{"compound": "a-InGaZnO4 obtained at a quenching rate of 270 K ps⁻¹", "system": "Zn atom (bonded to 4 O; 3.92 Å from the defect) at an O vacancy (charge +2; the missing O was bonded to 2 Ga and 1 Zn; nearest metals Ga at 2.1 Å, Ga at 2.7 Å, Zn at 2.7 Å, Ga at 3.4 Å and Zn at 3.9 Å)", "method": "r2SCAN meta-GGA", "remark": "not checked against measurements; a learned potential made the glass; without the cell's charged background, about 0.2 eV higher per unit of positive charge; with the core hole its sign may differ", "Zn 1s XPS binding energy shift (initial-state approximation) referenced to the mean of all Zn sites in the defect-free film [eV]": 0.22, "initial-state Zn 1s core-level binding energy shift relative to the same atom in the defect-free structure [eV]": 0.12}